DFT results

TiW (space group No. 67), (0 1 0) facet, film 6.8 angstroms in thickness
functional: PET-OMat-S (machine-learned potential)
surface energy per unit area: 2.31 J/m2

CoNi5 (space group P2/m), (001) surface, 6.0 Å film
functional: MACE-MPA-0 (machine-learned potential)
surface energy per unit area: 2.07 J/m2

Co2CuSn4 (space group No. 166), (0001) facet, film 8.7 angstroms in thickness
functional: HSE06
remark: doubtful: it includes the strain energy of another functional's geometry
surface energy per unit area: 0.96 J/m2

Ti4IrRh (space group P4/mmm), (110) surface, 8.6 Å film
functional: r²SCAN+SOC
remark: doubtful: it includes the strain energy of another functional's geometry
surface energy per unit area: 2.27 J/m2

Hf3RhAu2Al3 (space group No. 189), (10-10) facet, film 5.8 angstroms in thickness
functional: PBEsol
surface energy per unit area: 2.17 J/m2

Ru4PdSi5 (space group No. 123), (1 1 0) facet, film 4.1 angstroms in thickness
functional: optB88-vdW
remark: doubtful: it includes the strain energy of another functional's geometry
surface energy per unit area: 1.50 J/m2

PtAu4Ag4 (space group No. 139), (0 0 1) facet, film 4.1 angstroms in thickness
functional: HSE06
remark: doubtful: it includes the strain energy of another functional's geometry
surface energy per unit area: 1.00 J/m2

RbSnCl3 (space group No. 38), (0 1 0) facet, film 19.0 angstroms in thickness
functional: PET-OMat-S (machine-learned potential)
remark: doubtful: the cells may differ in a second way, such as a distortion that only some of them made, so their differences needn't come from the stated change
surface energy per unit area: 0.04 J/m2

CdIn4Sb4S (space group No. 160), (11-20) facet, film 9.1 angstroms in thickness
functional: SevenNet-0 (machine-learned potential)
surface energy per unit area: 0.27 J/m2

BaSnO3 (space group No. 148), (11-20) facet, film 5.7 angstroms in thickness
functional: r²SCAN+D3(BJ)
surface energy per unit area: 0.87 J/m2

Li2Ba2SbBi (space group P-6m2), (11-20) surface, 7.4 Å film
functional: PET-OMat-S (machine-learned potential)
surface energy per unit area: 0.58 J/m2

VNi2Zn (space group No. 123), (1 1 0) facet, film 9.0 angstroms in thickness
functional: PET-OMat-S (machine-learned potential)
surface energy per unit area: 2.21 J/m2

Y2Ir3Ga (space group P63/mmc), (10-10) surface, 9.5 Å film
functional: PET-MAD-S 1.6 (machine-learned potential)
surface energy per unit area: 2.02 J/m2

CaVGe3 (space group No. 194), (11-20) facet, film 9.2 angstroms in thickness
functional: PBEsol
surface energy per unit area: 1.39 J/m2

ScMn2Al5 (space group I4/mmm), (100) surface, 7.8 Å film
functional: r2SCAN
surface energy per unit area: 1.62 J/m2

ordered Cd0.4Hg0.6S0.4Te0.6 (space group No. 160), (11-20) facet, film 6.6 angstroms in thickness
functional: HISS
remark: doubtful: it includes the strain energy of another functional's geometry
surface energy per unit area: 0.21 J/m2